Calculated properties

r2SCAN meta-GGA gives BCu2Se3 (Cmc21) an interband ε2 (0.5 eV) of 29, an interband ε2 (0.75 eV) of 23, an interband ε2 (1 eV) of 9.7, an interband ε2 (1.25 eV) of 5.5, an interband ε2 (1.5 eV) of 2.5 and an interband ε2 (2 eV) of 0.63.
r2SCAN meta-GGA gives In2SnSiP4 (Fmm2) a bulk modulus of 60 GPa.
r2SCAN meta-GGA predicts that Ca3Pd4Ga4 (I-43m) has a nearest neighbours (Pd–Ga) of 2.38 Å and a nearest neighbours (Ca–Ga) of 3.15 Å.
r2SCAN meta-GGA predicts that Mn4NiIrAl2 (P-4m2) has a unscreened plasma energy of free electrons of 3.98 eV, a least unscreened plasma energy over polarisations of 2.89 eV, a lowest plasmon of 17.07 eV, a sunlight absorbed by an opaque piece of 48 %, a daylight through a 10 nm film of 28 % and a width of hyperbolic range of 0.00 eV.
r2SCAN shifted to the HSE06 gap predicts that O6PbSeW (P-1) has an onset of direct absorption at 1 per μm of 4.05 eV, a calculated onset above band gap of 0.20 eV, an onset of direct absorption at 10 per μm of 4.49 eV, a direct absorption at 589 nm of 0.00 per μm and an efficiency of an ideal solar cell 0.5 μm thick by direct absorption of 0.0 %.
r2SCAN meta-GGA gives BiLu3O14Sn4 (R-3m) a mean electron effective mass of 0.51 m_e.
r2SCAN+U predicts that AgCl6CoSc (P-31c) has an energy above hull of 12 meV/atom and a density of 3.39 g/cm³.
r2SCAN meta-GGA predicts that La2NNiP (P21/m) has an electrons per atom (filled shells, La 5d) of 1.8, a band centre from the Fermi level (filled shells, La 5d) of -2.84 eV, an electrons per atom (filled shells, La 4f) of 0.2, a band centre from the Fermi level (filled shells, La 4f) of -2.18 eV, an electrons per atom (filled shells, Ni 3d) of 8.8 and a band centre from the Fermi level (filled shells, Ni 3d) of -2.06 eV.